Within PBEsol ΔSCF on HSE06 geometries, a Si atom (bonded to 3 O at 1.59 to 1.63 Å and 1 N at 1.72 Å; 3.0 Å from the defect's centre; 0.9 Å into the amorphous Si4O5N2 from the interface) at an N vacancy (charge 0; spin moment 1 μB; 3.0 Å into the amorphous Si4O5N2 from the interface) in a stack of Si4O5N2-covered Si(001) (remark: atoms' shifts narrowly missed their lab check; one small model of the interface; atoms move off their sites; the frozen core made Si's shifts 12% too large in test molecules; includes this model's interface dipole) is found to have a Si 2p initial-state shift with respect to the average binding energy in the interior of the silicon without the defect of 1.28 eV and a core-hole relaxation contribution to the Si 2p photoelectron binding-energy shift, with zero at the mean line inside the defect-free silicon of 1.57 eV.
Within r2SCAN+rVV10, a Ta atom (in C6H19N3OTa; bonded to 3 N and O, and to 2 O of the surface) of the adsorbed product of the step O-Ta(NMe2)4* + H2O → O-Ta(NMe2)3(OH)* + HNMe2 (earlier: Ta(NMe2)5 binds at O-H and loses NMe2 as HNMe2) on non-crystalline Ta2O5 carrying 4.7 OH per nm² of surface (θ = 0.79 nm⁻²) (remark: one small patch, and a learned potential made the glass; the surface is metastable, as it has a lower form; the product may have lower forms) is found to have a shortest Ta–N bond length of 1.99 Å, a distance from Ta to its farthest bonded N neighbor of 2.00 Å, a r(Ta-O) of 2.08 Å, a closest Ta–O contact distance to the surface of 2.07 Å, a longest Ta–O(surf) bond length of 2.27 Å and a vertical distance above the highest heavy atom of the adsorbate-free surface of 0.1 Å.
O interstitial near the amorphous HfO2/amorphous InGaZn4O7 interface (0.1 Å deep in the amorphous HfO2 measured from interface #2, number of bonds: 1 to O for charge +2 e, 2 to Hf and 1 to In for charge -2 e) was studied in TASK (remark: one site in one model; the glass itself may hold the carrier; the defect moves or rebonds away from this site; not converged with the cell's size; the same calculation in HSE06 missed its lab check), where its 0/-2 trap level above the valence band edge of amorphous InGaZn4O7 equals 0.62 eV.
Within DFT (r2SCAN), Zr on Y's site in cubic Y2O3 [Ia-3] (on the Y site with 6 O neighbours at a mean 2.28 Å, net spin 1 μB at charge 0 and 0 μB at charge -1, in a metastable form at charge -1) (remark: the host also self-traps holes; such energies were too low in their lab check) is found to have a vertical transition energy for radiative hole capture, initial charge state -1 of 3.70 eV.
Within RPBE + harmonic transition-state theory on rescaled rev-vdW-DF2 geometries and vibrations, inward diffusion of H at the Mo(100) surface (1.3 H atoms/nm², from its most stable site up to 2.15 Å deep to that 2.15 to 4.3 Å deep, no tunneling) (remark: the same calculation in rev-vdW-DF2 missed its lab check) is found to have a log10 k (k in s⁻¹) at 200 °C of 9.5, a log10 k (k in s⁻¹) at 300 °C of 10.2 and a log10 k (k in s⁻¹) at 400 °C of 10.6.
Within PBE0-D4//rev-vdW-DF2, the sublimation Co2(C8H17N2)4(s) → Co2(C8H17N2)4(g) (C8H17N2 has SMILES CC[N-]C(C)=NC(C)(C)C) (molecular crystal, sp. gr. P21/c, Z(primitive) = 4) (remark: the same calculation in rev-vdW-DF2 missed its lab check on differences between like compounds) is found to have a static sublimation energy without vibrational contributions of 156.0 kJ mol⁻¹, a latent heat of sublimation at 298 K, estimated by subtracting 2RT from the static energy of 151.1 kJ mol⁻¹ and a D4 term of the sublimation energy excluding zero-point and thermal effects of 174.7 kJ mol⁻¹.
a bilayer of α-In2Se3-type Al2Te3 (fourfold side down) sliding from AbBcA BaAcB to AbBcA CbBaC stacking (sites lettered from the bottom, anions in capitals) was studied in rev-vdW-DF2 (remark: not checked against measurements; rough, as the gap is nearly or fully closed; sensitive to the choice of valence shells; a change to the β form may be easier than sliding), where its sliding barrier (out of AbBcA BaAcB stacking) equals 20.74 meV per unit cell, its sliding barrier per area (out of AbBcA BaAcB stacking) equals 1.429 meV/Å² and its sliding barrier (out of AbBcA CbBaC stacking) equals 20.62 meV per unit cell.
Within DD-PBE0 on HSE06 geometries, the La–W complex (La_Hf–W_Hf) in baddeleyite-type HfO2 (charge +2, spin 1/2, about C1 symmetry, nucleus: O with 2 Hf at 2.04 to 2.08 Å, 1 O at 2.09 Å and 1 La at 2.36 Å, 2.09 Å from the atom with the most spin) is found to have a ¹⁷O hyperfine coupling (Axx + Ayy + Azz)/3 of -56.2 MHz, a ¹⁷O anisotropic hfi parameter (A∥ − a)/2 of -73.5 MHz, a ¹⁷O quadrupolar coupling constant CQ of -7.03 MHz and a net unpaired spin inside the atomic Voronoi polyhedron of 0.440 electrons.
the aqueous cleavage of the Si-Si bond of SiF3-SiH2PH2 (a cluster model of phosphorus-doped silicon) by HF2⁻ (3 further explicit waters, etchant at 1 mol/L, associative path) was studied in r2SCAN-D4/SMD//B3LYP-D4 (remark: this method missed its lab check), where its Gibbs free energy barrier at 25 °C (largest rise from the reactants or any preceding minimum) equals 48.8 kJ mol⁻¹ and its log10(k_Eyring/s⁻¹) per bond at 25 °C with 1 mol/L etchant equals 4.2.
Within r2SCAN-D4/SMD//B3LYP-D4, the aqueous Ge–Si oxidation reaction between H2O2 and the GeH2(SiH3)–SiH3 molecular cluster model of SiGe (microsolvated by 2 additional H2O, c(etchant) = 1 mol/L, oxidation in multiple steps) (remark: this method missed its lab check) is found to have a ΔGRC relative to isolated reactants (T = 25 °C) of 26.3 kJ mol⁻¹, a Gibbs energy change on forming the intermediate (bond not yet broken) from the isolated reactants at 25 °C of 105.0 kJ mol⁻¹, a Gibbs energy of the second transition state relative to the separated reactants (Ge-O forms, Ge-Si breaks, O-O breaks and H transfer, 25 °C) of 95.7 kJ/mol and a Gibbs free energy of the product complex relative to the separated reactants at 25 °C of -389.4 kJ mol⁻¹.
A Ga atom (bonded to 4 O; 3.00 Å from the defect) at interstitial H (charge -1; as a hydroxyl; nearest metals Ga at 2.3 Å, Zn at 2.4 Å, Zn at 2.6 Å, Zn at 2.7 Å and Zn at 2.9 Å) in amorphous Ga-Zn oxide (Ga:Zn = 1:1) was studied in LAK on r2SCAN geometries (remark: such values missed their lab check; a learned potential made the glass; metals trap two of the electrons), where its NQCC C_Q for Ga-71 equals -19.1 MHz.
The band of the bend of CH bonded to two C and two Ru (the 3rd highest in wavenumber of 3 such; 2 modes per cell) at the reacting site after the step RuCp2 → C10H9Ru* + H* (RuCp2 dissociates at a C-H bond of a ring) on bare Ru(0001) (1.0 nm² cell) was studied in r2SCAN+rVV10 (remark: such values missed their lab check in r2SCAN+rVV10; the product may have lower forms), where its intensity-weighted band center in the harmonic approximation equals 748 cm^-1 and its harmonic wavenumber ν̃ of the deuterated analogue (D instead of H) equals 555 cm^-1.
Cu(CH3N(CH3)CH2C(CH3)O)* → Cu* + CH3N(CH3)CH2C(CH3)O* on the Al/Cu-terminated θ-CuAl2(101) surface was studied in rev-vdW-DF2 (remark: this method puts whole depositions too far uphill), where its surface reaction energy ΔE, each adsorbate in its own cell equals -0.26 eV.
The reaction PH2C(CH3)3(g) → PHC(CH3)3* + H* (dissociative adsorption; PHC(CH3)3 goes to the Ga atom and H to the As atom) at two bonded surface atoms (bare Ga and bare As) on unpassivated clean GaAs(110) surface (1.35 nm² supercell) was studied in r2SCAN+rVV10, where its d(P-Ga) of the new bond, product equals 2.35 Å and its d(H-As) of the new bond, product equals 1.51 Å.
Within DFT (r2SCAN), a Ga atom (bonded to 5 O; 2.61 Å from the defect) at interstitial H (charge -1; as a hydroxyl; nearest metals Ga at 2.6 Å, Ga at 2.7 Å, Ga at 2.8 Å, Ga at 2.9 Å and Ga at 3.0 Å) in amorphous oxide of In and Ga in the atomic ratio 1:5 (remark: such values missed their lab check; a learned potential made the glass; metals trap two of the electrons, and in HSE06 such forms are almost never as stable as charge +1; includes a lasting rearrangement of the glass) is found to have a NQCC C_Q for Ga-71 of 12.3 MHz and an EFG asymmetry parameter η of 0.51.
Within r2SCAN on HSE06 geometries, Nb on Al's site in α-Al2O3 [R-3c] (charge +1, spin 1/2, about C1 symmetry, nucleus: O with 3 Al at 1.86 to 1.99 Å and 1 Nb at 2.01 Å, 2.01 Å from the atom with the most spin) is found to have a net unpaired spin inside the atomic Voronoi polyhedron of 0.063 electrons.